Calculated properties

According to hybrid DFT (HSE06), extra O atom at an interstitial site near the amorphous Al₂O₃/amorphous InGaZnO₄ interface (5.3 Å into the amorphous InGaZnO4 from interface 2, bonded to 1 Ga + 1 O + 1 Zn at charge +2, bonded to 1 Ga + 2 In at charge -2) (remark: one site in one model; this method missed its lab check) has an isotropic O-17 hyperfine coupling of the atom with the most spin (charge state -1) of -50.3 MHz.
According to hybrid DFT (HSE06), a near-interface Ga vacancy with added H in an amorphous Al₂O₃/amorphous InGa₃Zn₂O₈ stack (2.2 Å into the amorphous InGa3Zn2O8 from interface 1) (remark: one site in one model; this method missed its lab check) has an isotropic O-17 hyperfine coupling of the atom with the most spin (charge state +2) of -41.7 MHz.
At the hybrid DFT (HSE06) level, Mg substituting for Ga, with H added, near the a-HfO₂/a-InGa₃Zn₂O₈ interface (2.9 Å into the amorphous InGa3Zn2O8 from interface 1) (remark: one site in one model; this method missed its lab check) shows an isotropic O-17 hyperfine coupling of the atom with the most spin (charge state +1) of -60.0 MHz.
At the hybrid DFT (HSE06) level, extra O atom at an interstitial site near the amorphous HfO₂/amorphous InGaZnO₄ interface (1.8 Å into the amorphous HfO2 from interface 1, bonded to 3 Hf at charge +2, bonded to 1 Ga + 2 Hf + 1 In at charge -2) (remark: one site in one model; the defect moves or rebonds away from this site; this method missed its lab check) shows an isotropic O-17 hyperfine coupling of the atom with the most spin (charge state +1) of -49.5 MHz.
At the hybrid DFT (HSE06) level, interstitial O near the interface of amorphous SiO2 on amorphous InGaZnO4 (1.6 Å into the amorphous SiO2 from interface 2, bonded to 2 O at charge +2, bonded to 2 Si at charge -2) (remark: one site in one model; the defect moves or rebonds away from this site; this method missed its lab check) shows an isotropic O-17 hyperfine coupling of the atom with the most spin (charge state -1) of -22.0 MHz.
At the hybrid DFT (HSE06) level, an In vacancy with added 2 H near the interface of amorphous HfO2 on amorphous In3GaZn2O8 (3.2 Å into the amorphous In3GaZn2O8 from interface 1) (remark: one site in one model; this method missed its lab check) shows an isotropic O-17 hyperfine coupling of the atom with the most spin (charge state 0) of -40.5 MHz.